| formula | space group | case | theory | remark | result |
|---|---|---|---|---|---|
| gaseous ScF3⁺ | - | doublet, cation of: scandium trifluoride | ωB97X-D3(BJ) | - | shortest centre–ligand Sc–F bond distance 1.757 Å; largest Sc–F separation between centre and ligand 1.937 Å; smallest angle between two Sc–F bonds at the same Sc atom 61 deg; maximum bond angle θ(F-Sc-F) 119 deg |
| fluorinated bixbyite Y₂O₃(111) slab with a bridging F surface density of 3.1 nm⁻² | - | etch step HF(g) → F (on 3 Y) + H (on 1 O) (HF splitting its H-F bond, starting over Y and O), lateral cell size: 1.94 nm² | r2SCAN+rVV10 | - | zero-point vibrational energy (ZPVE) contribution to the reaction energy from isolated reactants to product 0.09 eV |
| β-Si3N4 | P63/m | vacancy of N, charge -2, spin 1/2, on the N site with 3 Si at a mean 1.74 Å, about Cs symmetry, nucleus: Si with 3 N at 1.83 to 1.91 Å and 2 Si at 2.47 Å, with the most spin | DD-PBE0 on HSE06 geometries | - | Voronoi atomic spin population ρ 0.234 electrons |
| amorphous In-Ga mixed oxide with a molar In-to-Ga ratio of 1:1 | - | O atom (bonded to 2 In and 2 Ga at 1.90 to 2.45 Å), defect-free, melt-quenched sample 2 | r2SCAN with semicore states | such values missed their lab check; a learned potential made the glass | C_Q(¹⁷O) -3.11 MHz |